{"compound": "trigonal SnPtS4", "space_group": "P-3m1, no. 164", "system": "+0.75% biaxial strain in the (0001) plane", "method": "PBE+D3(BJ)", "hole effective mass mh* harmonically averaged over directions [m0]": 1.137, "strain energy Es [meV per atom]": 1.170, "mean biaxial stress (tension positive) [GPa]": 1.297}
{"compound": "As3N5", "space_group": "Imm2", "system": "-1.2% biaxial strain in the (100) plane", "method": "r2SCAN+rVV10", "hole effective mass mh* harmonically averaged over directions [m0]": 1.392, "strain energy Es [meV per atom]": 2.407, "mean biaxial stress (tension positive) [GPa]": -2.534}